(0001) face of hexagonal-phase La₂O₃ after hydroxylation, with OH at an areal density of 10.0 nm⁻², adsorbed product of the step O-AlMe(OiPr)* + H2O → O-Al(OH)(OiPr)* + CH4 (earlier: AlMe2(OiPr) monomer binds at O-H and loses Me as CH4), surface coverage 0.83 nm⁻²; r²SCAN on r²SCAN+rVV10 geometries (remark: one of several forms of this termination; the surface is metastable, as it has a lower form; the product may have lower forms); vacuum level with the adsorbate relative to that of the adsorbate-free surface 0.19 eV
clean β-Si₃N₄(0001) surface, N atom (in C6H17N2Si; bonded to 2 C and Si, and to Si of the surface; N-C 1.50 Å, N-Si 2.06 Å, N-surface Si 1.81 Å) of reacted SiMe2(NMe2)2 (split into C6H17N2Si (on N and Si) and H (on N)), surface coverage 0.67 nm⁻²; HSE06 ΔSCF on r²SCAN+rVV10 geometries (remark: its lab check passed, but had no case like this; the surface is metastable, as it has a lower form; other products may be lower); E_B(N 1s) (adsorbate-free surface E_vac = 0, calibrated to one experimental line) 405.83 eV; ΔE_B(N 1s) relative to the substrate line 3.17 eV
amorphous SiO₂ with 4.1 OH/nm², band of the O-H stretch of hydrogen-bonded OH bonded to Si (the lower in wavenumber of 2 such; one mode per cell) at the reacting site before the step O-H* + O-MoCl4* → (O)2MoCl3* + HCl (earlier: MoCl5 binds at O-H and loses Cl as HCl), cell area 1.5 nm²; r²SCAN+rVV10 (remark: such values missed their lab check in r2SCAN+rVV10; one small patch, and a learned potential made the glass); harmonic wavenumber 3585 cm⁻¹; ν̃_harm with H replaced by ²H 2611 cm⁻¹
bare Cu(110), ordered monolayer of the amine C4H11N (R-NH2 → RNH2*, R = butyl), 4.46 molecules per nm², 2 per cell; BEEF-vdW on rev-vdW-DF2 geometries (remark: this kind of calculation missed its lab check; such changes were mostly too negative; a thicker slab binds a little more weakly); work-function modification Δϕ due to the coating -2.41 eV
diffusive transport of platinum along the Cu(111)/TiN(111) coincidence interface (TiN terminated by Ti), 4:3 coincidence cell, rotation angle 30°, TiN strained by -2.4% and -2.4%; PBEsol (remark: the same calculation in r2SCAN missed its lab check; an idealized interface); E_m of the Pt–vacancy complex on Cu sites, ∥ [-101] 0.85 eV; E_m of the Pt–vacancy complex on Cu sites, ∥ [1-21] 0.85 eV
NbC (space group Fm-3m), Ge migration by the vacancy mechanism, on Nb's site, paired with a vacancy of Nb; PBEsol on r²SCAN geometries (remark: not checked against measurements; the ideal crystal is unstable in this method; activation energies built on it missed their lab check); barrier to long-range 3D migration 4.44 eV; highest transition-state energy among the impurity hops, referenced to the ground-state impurity–vacancy complex 1.37 eV
gaseous AsCl2(NHtBu), name: (tert-butylamino)dichloroarsine; binary-encounter-Bethe (BEB) theory on Hartree-Fock orbitals with an ωB97M-V threshold (remark: this method missed its lab check); peak electron-impact total ionization cross section (TICS) 21.8 Å²
β-phase Ga₂O₃ (C2/m) at a doping level of 1.6×10²¹ cm⁻³ (Se substituting for 4.17% of the Ga atoms), ordered array of neutral impurities, 4 nearest-neighbor O, pure host's r2SCAN lattice, local symmetry C_s, spin-orbit coupling neglected; TASK on r²SCAN geometries (remark: not checked against measurements; another form is close in energy, and other methods may prefer it); mean energy of the majority-spin Se p level in the conduction band (above the valence band edge) 5.32 eV; bottom of the majority-spin Se p level in the conduction band (above the valence band edge) 4.94 eV; top of the majority-spin Se p level in the conduction band (above the valence band edge) 5.75 eV; filling of the majority-spin Se p level in the conduction band 0.0 %; share on Se of the majority-spin Se p level in the conduction band 42 %
ferroelectric Pca2_1 Hf₀.₅Zr₀.₅O₂(001) film sandwiched between O-terminated IrO₂(100) electrodes under short-circuit conditions, 6 cation planes thick, ordered alloy, rutile IrO2 strained to fit the film, abrupt single-domain model, polarization counted from cubic fluorite, polarity named as it started; r²SCAN+rVV10 (remark: not checked against measurements; rough, as the film has no bulk-like middle; the film distorted out of its phase); zero-field OOP polarization of the mid-film geometry (ref. cubic fluorite) 10.0 μC cm⁻²; strain normal to the interface at the film's mid-thickness, taking bulk with the same in-plane lattice as zero 1.1 %
gallium arsenide (space group F-43m, cubic), As_Ga at the perfect screw dislocation, Burgers vector 1/2⟨110⟩, line along ⟨110⟩, core structure: glide set, reconstructed with a double period, one defect per 16.0 Å of line; r2SCAN (remark: this method missed its lab check in Si); defect–dislocation interaction energy at E_F = E_g/2 above the VBM, attraction counted as positive, charge 0 at the core and +1 in bulk 1.32 eV; defect–dislocation interaction energy at defect charge q = +2, with attraction counted as positive 1.26 eV; defect–dislocation interaction energy at defect charge q = +1, with attraction counted as positive 1.22 eV; defect–dislocation interaction energy at defect charge q = 0, with attraction counted as positive 1.45 eV
SiH₂I₂* dissociation to SiH₂I* + I* on the (100) face of Ni-terminated δ-Ni₂Si, axes chosen so that b < a < c, carrying 5.7 Cl per nm², surface cell area 1.05 nm²; harmonic transition-state theory on rev-vdW-DF2 (remark: this method missed its lab check on clean surfaces' barriers; an adsorbed state may be short-lived; it may split as it lands); lg(k_fwd/s⁻¹) at 200 °C 9.5; lg(k_fwd/s⁻¹) at 300 °C 10.0; lg(k_fwd/s⁻¹) at 400 °C 10.3
reaction Al(Me-amd)I2* → AlI2* + Me-amd* on Al/Cu-terminated η2-CuAl(001) (axes b < c < a), Me-amd: N,N'-dimethylacetamidinate; harmonic transition-state theory on RPBE//rev-vdW-DF2; lg(k_fwd/s⁻¹) at 200 °C 11.2; lg(k_fwd/s⁻¹) at 300 °C 11.7; lg(k_fwd/s⁻¹) at 400 °C 12.0; log10 of the reverse rate constant in s⁻¹ at 300 °C, per site at unit coverages 8.0; log10 of the reactive uptake coefficient per gas-surface collision at T = 300 °C -4.5
polar orthorhombic (Pca21) HfO2 with S on 6.25% of the anion sites, stress-free, Hf32O60S4 cell, uniform polarization reversal with the polar and spacer layers swapping roles; r²SCAN+rVV10 (remark: this method missed its lab check; real films switch at far lower fields); E_c,int from the path's maximum slope, forward direction 15.9 MV/cm; intrinsic switching field from the maximum slope of the energy path, backward 15.6 MV/cm
(111)-oriented bixbyite In₂O₃ with a bare surface, surface In atom (bonded to 5 O, and to N of the adsorbate; 0.9 Å below the adsorbate-free surface's top heavy atom; one of 2 alike) beside intact adsorbed Hf(NEtMe)4, surface coverage 0.56 nm⁻²; PBEsol ΔSCF on r²SCAN+rVV10 geometries (remark: its lab check passed, but had no case like this); ΔE_B(In 3d5/2) relative to the substrate line 0.06 eV
layered hexagonal (held flat) GaN with Be on 4.17% of the cation sites and Ti on 4.17% of the cation sites, stress-free, one quasi-random Ga44Be2Ti2N48 cell; HSE06 on r²SCAN+rVV10 geometries (remark: not checked against measurements); energy relative to the wurtzite-type (B4) structure 435.7 meV per formula unit
TaN (space group P-62m), interstitial Si; r2SCAN (remark: not checked against measurements; may not be converged with the cell's size; it pushes an atom of N off its site); E_sol(Si) vs. bulk Si 6.65 eV
dititanium nitride (space group P4₂/mnm, tetragonal), Br at a vacancy trap on the N sublattice, Br coordination: 6 Ti, incl. E_f(V_N) vs. elemental N, Br source: Br₂ gas; r²SCAN+rVV10 on rescaled r²SCAN geometries (remark: not checked against measurements); solution energy without ZPE correction 6.52 eV; solution energy including r2SCAN zero-point energy 6.57 eV
gaseous MoCl(OEt), name: chloro(ethoxo)molybdenum; G0W0@ωB97X-D3(BJ)//ωB97X-D3(BJ) (remark: not checked against measurements); binding energy of occupied level 7, counted from the highest, with levels of like energy grouped 11.2 eV; binding energy of occupied level 8, counted from the highest, with levels of like energy grouped 11.3 eV; binding energy of occupied level 9, counted from the highest, with levels of like energy grouped 11.4 eV; binding energy of occupied level 10, counted from the highest, with levels of like energy grouped 11.7 eV; binding energy of occupied level 11, counted from the highest, with levels of like energy grouped 12.0 eV; binding energy of occupied level 12, counted from the highest, with levels of like energy grouped 12.2 eV
amorphous phase of In-Ga-Zn-O with 2:1:2 cation stoichiometry, O atom (bonded to 1 Ga and 2 Zn; to 1 In, 1 Ga and 2 Zn without the defect; 1.64 Å from the defect) at interstitial H (charge +1; as a hydroxyl; nearest metals Ga at 2.5 Å, Ga at 2.5 Å, Zn at 2.6 Å, In at 2.7 Å and In at 2.7 Å); r2SCAN (remark: not checked against measurements; a learned potential made the glass; includes a lasting rearrangement of the glass; without the cell's charged background, about 0.2 eV higher per unit of positive charge; with the core hole its sign may differ); initial-state ΔBE(O 1s) vs. the O mean in the defect-free film 0.25 eV; initial-state ΔBE(O 1s) vs. the same atom without the defect -0.63 eV
wurtzite gallium nitride, iridium replacing gallium (IrGa), charge-state-specific ground-state geometry; HSE06 (remark: a doubtful electronic state; not checked against measurements); CTL (+2/+1) referenced to the valence band edge, cell volume changed hydrostatically by -1.5% 1.350 eV; CTL (+2/+1) referenced to the valence band edge, cell volume changed hydrostatically by +1.5% 1.388 eV; thermodynamic transition level ε(+2/+1) relative to the valence band maximum under +2% biaxial strain in the (001) plane 1.265 eV; (+2/+1) charge transition level above the VBM at -1% strain under uniaxial stress along [100], most favorable defect orientation 1.283 eV; (+2/+1) charge transition level above the VBM at +1% strain under uniaxial stress along [100], most favorable defect orientation 1.296 eV
ruthenium (space group P6₃/mmc, hexagonal), cleavage along a (0001) plane doped with As at Ru sites, arsenic sheet concentration 3.95/nm², equivalent to 1 in every 4 primitive planar cells, neutral supercell, split at an interlayer distance of 2.13 Å; r²SCAN+rVV10 on r²SCAN geometries (remark: not checked against measurements; r2SCAN probably overstates the clean faces' magnetism); W_sep(with As) − W_sep(pure) per As atom for rigid cleavage -2.16 eV; ideal cleavage strength (rigid separation, estimated at the opening where the r2SCAN stress peaks) 34.1 GPa; peak traction change Δσ_max/σ_max,0 relative to the pure crystal (estimated at the r²SCAN peak opening) -18.7 %
reaction Ni(dmap)2* → Ni(CH3N(CH3)CH2C(CH3)O)(dmap)* + H* on Al/Ni-terminated NiAl(110) precovered with 4.9 C2H5 per nm², 1.64 nm² cell, dmap: 1-dimethylamino-2-propoxide; rev-vdW-DF2 (remark: this method missed its lab check on clean surfaces' barriers; the barrier may be too high, as the path starts above the reactants' lowest state; it binds differently on the clean surface); E_TS(covered) − E_TS(clean), both relative to the gas phase 1.12 eV
the aqueous equilibrium [Sn(OH)6]²⁻ + C6H8O7 ⇌ [Sn(C6H5O7)(OH)3]²⁻ + 3 H2O, ligand, in any protonation state: citrate; PBE0-D3(BJ)/SMD//B3LYP-D4 with 12 explicit outer waters (remark: not checked against measurements, and ωB97M-V/SMD's mean absolute error on binding constants is 2.5 log units); decimal logarithm of the equilibrium constant K at 25 °C 17.3
In-Zn-O in the amorphous phase (In:Zn at. ratio 1:3), Zn atom (bonded to 4 O; 3.34 Å from the defect) at interstitial H (charge -1; as a hydroxyl; nearest metals Zn at 2.3 Å, Zn at 2.5 Å, Zn at 2.7 Å, In at 2.7 Å and In at 2.7 Å); r2SCAN (remark: such values missed their lab check; a learned potential made the glass; it may ionize in a larger cell; metals trap two of the electrons, and in HSE06 such forms are almost never as stable as charge +1); electric quadrupole interaction constant C_Q(⁶⁷Zn) -24.1 MHz; electric-field-gradient (EFG) asymmetry η 0.74
Mo_i in amorphous ZrO₂, in the +1 charge state, mean over the most stable site of each cell; r2SCAN (remark: this method missed its lab check; a learned potential made the glass; charge or spin leaves the guest in some cells); distance from Mo to its nearest neighbor 2.08 Å
W solute at the Ir(111)∥bcc-Ta(110) CSL interface, interfacial solute density of one atom per 0.77 nm², 6:5 surface cells in coincidence at 19.5°, tantalum layer strained by 0.8% and -1.3%; r2SCAN (remark: not checked against measurements; an idealized interface, with no sites tried inside the Ta; the conductor would break within itself first); solute segregation energy from a bulk Ir substitutional site to the Ta fracture surface (negative = favourable) 3.13 eV
oxygen vacancy near the Al₂O₃/In₀.₅Ga₀.₅As(110) interface, 0.8 Å into the amorphous Al2O3 from interface 2, the lower (110) face of In0.5Ga0.5As against Al2O3, at a site bonded to 2 Al + 1 Ga; HSE06 (remark: one site in one model); net spin magnetic moment in charge state -2 0.00 Bohr magnetons; shortest distance between neighboring atoms across the vacancy, Al-Ga, charge state -2 2.50 Å
aqueous Si-O scission with HF₂⁻ as the etching species (SiF₃-OSiH₃ cluster for SiO₂), no extra explicit waters, [etchant] = 1 mol/L, by an associative mechanism; LC-ωPBE-D3(BJ)/SMD//B3LYP-D4 (remark: this method missed its lab check; with so few waters the barrier may be far off); maximum Gibbs energy rise from the reactants or any minimum to a later transition state at 25 °C 60.0 kJ/mol; decadic logarithm of the Eyring–Polanyi rate per bond in s⁻¹ at 25 °C with etchant at 1 mol dm⁻³ 2.3
near-interface N dangling bond with mixed back bonds (two Si, one Al) for Si₃N₄ on polar-oriented Al₀.₂₅Ga₀.₇₅N, 1.2 Å into the amorphous Si3N4 from interface 1, the metal face, (0001), of Al0.25Ga0.75N against Si3N4, total charge 0, reaction: N-H → bare N + H on a nearby anion; HSE06 + transition-state theory with a kT/h prefactor (remark: one path at one site in one model; not checked against measurements); log10 of the ZPE-corrected forward rate constant in s⁻¹ at 125 °C 4.9; log10 of the ZPE-corrected forward rate constant in s⁻¹ at 400 °C 8.4; log10 k_−1 (k_−1 in s⁻¹, reverse step, ZPE-corrected) at 125 °C 4.4; log10 k_−1 (k_−1 in s⁻¹, reverse step, ZPE-corrected) at 400 °C 8.1
fluorinated monoclinic ZrO₂(-111) surface at a F coverage of 18.0 nm⁻², reaction Zr* + 4 F* + 3 Si(CH3)3(OCH3)(g) → Zr vacancy + ZrF(OCH3)3(g) + 3 SiF(CH3)3(g) at a top Zr atom (originally bonded to 6 F; already out on the surface, 6.4 Å from its lattice site), on a reconstructed surface, cell area 1.33 nm²; RPBE//r²SCAN+rVV10 (remark: r2SCAN+rVV10 missed its lab check on which materials etch; the surface has many rebuilt forms, and lower ones may exist; the surface is metastable, as it has a lower form); overall reaction energy, normalised to the number of atoms removed 0.55 eV
wurtzite-type Al₀.₆₇Sc₀.₃₃N(0001) capacitor with Ti-terminated TiN(111) electrodes at zero bias, 8 cation planes thick, ordered alloy with zigzag chains of the rarer cation, rock-salt TiN strained to fit the film, abrupt single-domain model, polarized from bottom to top, with one added H atom in the bottom electrode, one per 55 Å², neutral cell, planes counted from the interface that the polarization points away from; r²SCAN+rVV10 (remark: not checked against measurements; the electrode is strained by up to 5.6%); LDOS at E_F (cation plane 7) 0.0067 per eV per cation; LDOS at E_F (cation plane 8) 0.023 per eV per cation
Ga-Zn-O in the amorphous phase (Ga:Zn at. ratio 1:2), Zn atom (bonded to 4 O; 3.01 Å from the defect) at interstitial H (charge -1; as H on metal; nearest metals Zn at 1.6 Å, Ga at 2.9 Å, Zn at 3.0 Å, Zn at 3.2 Å and Ga at 3.4 Å); r2SCAN (remark: such values missed their lab check; a learned potential made the glass; usually not the lowest form at this charge; the sign means little, as η is near 1); electric quadrupole interaction constant C_Q(⁶⁷Zn) -23.9 MHz; electric-field-gradient (EFG) asymmetry η 0.90